| crystal | symmetry | case | method | remark | result |
|---|---|---|---|---|---|
| ordered Cs0.5Rb1.5Se | P-4m2, no. 115 | - | HSE | - | calculated direct band gap 2.652 eV; direction-averaged hole mass m_h (harmonic mean) 2.158 m₀ |
| InSH | P-6m2, no. 187 | in the unit cell of LaSH | DFT-LDA | - | DOS within ~0.2 eV of E_F 0.497 states/eV per atom; mean magnitude of the group velocity on the Fermi surface 4.756 10⁵ m/s |
| AgInSe2O8 | C2/m | - | HSE | - | calculated band-gap energy 3.07 eV |
| SrIrNiP2 | I-4m2, no. 119 | - | MACE-MPA-0 (machine-learned potential) | - | G_VRH 25.36 GPa; polycrystalline Young's modulus (Hill) 67.98 GPa; C11 151.3 GPa; C12 41.06 GPa; C13 49.92 GPa; C33 80.22 GPa |
| K2BaTa2O7 | I4/mmm, no. 139 | external pressure of 4 GPa | MACE-MPA-0 (machine-learned potential) | without LO-TO splitting | top zone-centre optical mode 819 cm^-1 |
| LaY3O6 | Cm, no. 8 | - | r2SCAN+rVV10 | - | enthalpy of mixing ΔH_mix from the C2/m end members Y2O3 and La2O3 19.13 meV per atom |
| BeZnTe2 | P3m1, no. 156 | - | GGA-PBEsol | - | direction-averaged hole mass m_h (harmonic mean) 0.300 m₀; G_VRH 30.05 GPa; polycrystalline Young's modulus (Hill) 76.31 GPa; C11 96.12 GPa; C12 36.55 GPa |
| Sc2YAl2N5 | R3m, no. 160 | (0001)-plane biaxial strain: +1.5% | PET-OMat-S+D3(BJ) (machine-learned potential) | - | wavenumber of the lowest-lying optical phonon at the Brillouin zone centre (negative if imaginary) 110.9 cm^-1 |
| InGaBAlP4 | Pm, no. 6 | - | r²SCAN | - | wavenumber of the lowest-lying optical phonon at the Brillouin zone centre (negative if imaginary) 67.43 cm^-1 |
| SiGe | Imm2 | - | HSE | - | calculated direct band gap 1.672 eV |
| GaAlTe3 | R32, no. 155 | - | DFT-LDA | - | DOS within ~0.2 eV of E_F 0.131 states/eV per atom |
| BaPb2F6 | Immm | at 10 GPa | GGA-PBEsol | - | average volume per atom 16.0 Å³ per atom |